DFT results

Q: What does DFT (r2SCAN) give for ordered Hf₀.₅Zr₁.₅Se₃ (#146)?
A: The ΔEf is -1.54 eV/atom.

Q: What does M06-SX give for V₂TiMoS₈ (#25)?
A: The largest on-site spin moment is 1.155 Bohr magnetons.

Q: What does r²SCANh give for a neutral Zn-on-Hg antisite (site 2 of 2) in Hg2Zn3Se5 (Cm) (30-atom cell)?
A: The theoretical largest eigenvalue gap in the neighborhood of the Fermi level is 0.946 eV and the theoretical HOMO-LUMO energy gap ΔEHL is 0.946 eV.

Q: What does DFT (r2SCAN) give for Fe on the Cr site (Fe_Cr) in KCr₄O₈ (#87) (12.5% Fe doping)?
A: The unit-cell parameter a is 9.718 angstrom and the unit-cell parameter c is 2.933 angstrom.